Crystal	System	Functional	Remark	pre-reactive complex energy relative to the separated reactants (free molecule and empty glass) [eV]
amorphous SiOCN with 11% H (modelled as Si40O40N18C10H14)	reaction Si-N + H2O → Si-OH + H-N of one molecule with one Si-N bond, at one 1.73 Å bond picked as typical, with the attacked Si bonded to 2 O, 1 N and 1 C, and the leaving N to 3 Si at angles of 116° and 118° to the bond	r2SCAN on r2SCAN+rVV10 geometries	not checked against measurements; the glass is a bond-switching model	-0.43
hydrogen-free a-SiOC containing 9 at.% carbon (Si42C10O64 cell)	reaction Si-O + NH3 → Si-NH2 + H-O of one molecule with one Si-O bond, one typical bond, r = 1.61 Å, θ(Si–O–Si) = 122°, nearest neighbors of attacked Si: 4 O, of leaving O: 2 Si	r2SCAN+rVV10	not checked against measurements; the glass is a bond-switching model	-0.42
P-doped silica glass (PSG, atomic P/Si = 1/8, Si32P4O74 supercell)	reaction Si-O + NH3 → Si-NH2 + H-O of one molecule with one Si-O bond, one typical bond, r = 1.6 Å, θ(Si–O–Si) = 161°, nearest neighbors of attacked Si: 4 O, of leaving O: 2 Si	rev-vdW-DF2 on r2SCAN+rVV10 geometries	not checked against measurements; the glass is a bond-switching model	-0.37
SiBCN glass (H atomic fraction 8%, model stoichiometry Si28B24N54C8H10)	reaction Si-N + HF → Si-F + H-N of one molecule with one Si-N bond, one 1.86 Å Si-N bond singled out for a low TS, attacked Si center bearing 3 N and 1 C, outgoing N attached to 3 Si with its other bonds 107° and 119° from the one that breaks	r2SCAN on r2SCAN+rVV10 geometries	not checked against measurements; the glass is a bond-switching model; this glass's gap and easiest reactions may be those of defects	-0.76
a-Ta2O5	reaction Ta-O + NH3 → Ta-NH2 + H-O of one molecule with one Ta-O bond, single reaction site picked for a low TS: breaking bond 2.04 Å, first shell of attacked Ta 6 O, first shell of leaving O 2 Ta, angle at leaving atom 110°	r2SCAN+rVV10	not checked against measurements; a learned potential made the glass; other bonds change too; the search is unsure in glasses with a metal	-0.53
a-HfO2	reaction Hf-O + NH3 → Hf-NH2 + H-O of one molecule with one Hf-O bond, for cleavage of one 1.92 Å bond chosen for its low transition- and final-state energies, with attack on Hf bound to 7 O and the leaving O bridging 2 Hf at 113°	r2SCAN on r2SCAN+rVV10 geometries	not checked against measurements; a learned potential made the glass; other bonds change too; the search is unsure in glasses with a metal	-0.33
hydrogenated a-SiC containing 42 atom % H (Si40C44H60 supercell)	reaction Si-Si + NH3 → Si-NH2 + H-Si of one molecule with one Si-Si bond, one representative reaction site, Si(a)–Si(b) = 2.33 Å, attacked Si(a) bonded to 1 H, 1 C, 2 Si, leaving Si(b) bonded to 3 C, 1 Si, ∠Si(a)–Si(b)–X = 99°, 103°, 114°	r2SCAN+rVV10	not checked against measurements; the glass is a bond-switching model; other bonds change too	1.06
porous organosilicate glass (SiCOH) with two methyl groups to three Si (modelled as Si27C18O45H54)	reaction Si-O + HF → Si-F + H-O of one molecule with one Si-O bond, at one 1.62 Å bond picked as typical, with the attacked Si bonded to 3 O and 1 C, and the leaving O to 2 Si at an angle of 141° to the bond	rev-vdW-DF2 on r2SCAN+rVV10 geometries	not checked against measurements; the glass is a bond-switching model	-0.39
hydrogenated amorphous silicon, with 10% H (modelled as H12Si108)	reaction Si-Si + H2 → Si-H + H-Si of one molecule with one Si-Si bond, at one 2.34 Å bond picked for a low transition state, with the attacked Si bonded to 4 Si, and the leaving Si to 4 Si at angles of 93°, 104° and 139° to the bond	PBE0-D3(BJ) on r2SCAN+rVV10 geometries	not checked against measurements; a learned potential made the glass; some cells of the glass have a lower form	0.09
a-Hf2Si2O5N2	reaction Si-O + HF → Si-F + H-O of one molecule with one Si-O bond, at one 1.59 Å bond picked as typical, with the attacked Si bonded to 2 O and 2 N, and the leaving O to 1 Si and 1 Hf at an angle of 171° to the bond	r2SCAN+rVV10	not checked against measurements; a learned potential made the glass; other bonds change too; the search is unsure in glasses with a metal	-0.89
amorphous Si28B6P4O75 (BPSG, 3 B : 2 P : 14 Si)	reaction P=O + H2O → P(OH)-OH of one molecule with one P=O bond, at one representative 1.45 Å bond, attacked P with P–O bond lengths of 1.45, 1.56, 1.57 and 1.61 Å, double-bonded O bound to 1 P	PBE0-D3(BJ) on r2SCAN+rVV10 geometries	not checked against measurements; the glass is a bond-switching model	-0.59
amorphous organosilicate dielectric (SiCOH) with a CH2 bridge fraction of 0.25 (model composition Si32C16O48H32)	reaction Si-O + H2 → Si-H + H-O of one molecule with one Si-O bond, one typical bond, r = 1.63 Å, θ(Si–O–Si) = 144°, nearest neighbors of attacked Si: 4 O, of leaving O: 2 Si	r2SCAN+rVV10	not checked against measurements; the glass is a bond-switching model	-0.10
hydrogenated a-SiCN containing 39 atom % H (Si36N22C28H54 supercell)	reaction Si-CH3 + NH3 → Si-NH2 + CH4 of one molecule with one Si-CH3 bond, one bond chosen as representative, 1.87 Å long, coordination 2 N + 2 C at the attacked Si and 3 H + 1 Si at the leaving C, angles to the bond at that C 110°, 111°, 113°	rev-vdW-DF2 on r2SCAN+rVV10 geometries	not checked against measurements; the glass is a bond-switching model	0.38
amorphous Si44O66 (SiOₓ, x = 1.5)	reaction Si-O + HF → Si-F + H-O of one molecule with one Si-O bond, one typical site, bond length 1.63 Å, attacked Si bound to 3 O and 1 Si, leaving O bound to 2 Si with a bond angle of 137°	r2SCAN on r2SCAN+rVV10 geometries	not checked against measurements; the glass is a bond-switching model	-0.43
hydrogenated amorphous silicon nitride (SiN:H) with 20% H (modelled as Si44N62H26)	reaction Si-H + H2 → Si-H + H2 of one molecule with one Si-H bond, at one 1.47 Å bond picked for a low product, with the attacked Si bonded to 1 H and 3 N, and the leaving H to 1 Si	rev-vdW-DF2 on r2SCAN+rVV10 geometries	not checked against measurements; the glass is a bond-switching model	-0.17
densified a-SiO2	reaction Si-O + HF → Si-F + H-O of one molecule with one Si-O bond, single reaction site picked for a low TS: breaking bond 1.65 Å, first shell of attacked Si 4 O, first shell of leaving O 2 Si, angle at leaving atom 124°	r2SCAN on r2SCAN+rVV10 geometries	not checked against measurements; the glass is a bond-switching model	0.08
fluorine-doped silicate glass (SiOF) with 7 at% F (Si36F8O68 supercell)	reaction Si-F + NH3 → Si-NH2 + HF of one molecule with one Si-F bond, at one 1.58 Å bond picked for a low transition state, with the attacked Si bonded to F at 1.58, O at 1.60, O at 1.61 and O at 1.62 Å, and the leaving F to Si at 1.58 Å, the 2nd of 2 such	r2SCAN on r2SCAN+rVV10 geometries	not checked against measurements; the glass is a bond-switching model	-0.31
organosilicate glass (SiCOH) with one methyl group to each Si (modelled as Si22C22O33H66)	reaction Si-CH3 + HF → Si-F + CH4 of one molecule with one Si-CH3 bond, at one 1.84 Å bond picked as typical, with the attacked Si bonded to 3 O and 1 C, and the leaving C to 3 H and 1 Si at angles of 110°, 111° and 112° to the bond	r2SCAN on r2SCAN+rVV10 geometries	not checked against measurements; the glass is a bond-switching model	-0.39
amorphous Si36O75H6 cell representing SiO2 with one OH per six silicon atoms	reaction Si-O + HF → Si-F + H-O of one molecule with one Si-O bond, one bond chosen for product stability, 1.62 Å long, coordination 4 O at the attacked Si and 2 Si at the leaving O, angle at that O 138°	PBE0-D3(BJ) on r2SCAN+rVV10 geometries	not checked against measurements; the glass is a bond-switching model	-0.48
borosilicate glass with four B to 15 Si (modelled as Si30B8O72)	reaction B-O + HF → B-F + H-O of one molecule with one B-O bond, at one 1.36 Å bond picked as typical, with the attacked B bonded to 3 O, and the leaving O to 1 B and 1 Si at an angle of 125° to the bond	r2SCAN+rVV10	not checked against measurements; the glass is a bond-switching model	-0.44
a-ZrO2	reaction Zr-O + H2O → Zr-OH + H-O of one molecule with one Zr-O bond, single reaction site picked for a low TS: breaking bond 1.99 Å, first shell of attacked Zr 6 O, first shell of leaving O 2 Zr, angle at leaving atom 119°	PBE0-D3(BJ) on r2SCAN+rVV10 geometries	not checked against measurements; a learned potential made the glass; other bonds change too; the search is unsure in glasses with a metal	-0.37
amorphous Si2N2O	reaction Si-N + H2O → Si-OH + H-N of one molecule with one Si-N bond, at one 1.75 Å bond picked as typical, with the attacked Si bonded to 4 N, and the leaving N to 3 Si at angles of 90° and 151° to the bond	r2SCAN on r2SCAN+rVV10 geometries	not checked against measurements; a learned potential made the glass; other bonds change too	0.30
Si30C10O55H30 model of organosilicate glass (SiCOH) with a methyl-to-silicon ratio of 1:3	reaction Si-CH3 + HF → Si-F + CH4 of one molecule with one Si-CH3 bond, a single 1.83 Å bond, picked for its low TS energy, between the attacked Si (bound to 3 O, 1 C) and the leaving C (bound to 3 H, 1 Si, angles to the bond 109°, 111°, 113°)	PBE0-D3(BJ) on r2SCAN+rVV10 geometries	not checked against measurements; the glass is a bond-switching model	-0.22
a-Si4O5N2	reaction Si-N + H2O → Si-OH + H-N of one molecule with one Si-N bond, one representative bond, length 1.76 Å, reacting Si center with 3 O and 1 N neighbors, departing N with 3 Si at 111° and 119° relative to the bond	r2SCAN on r2SCAN+rVV10 geometries	not checked against measurements; a learned potential made the glass	-0.16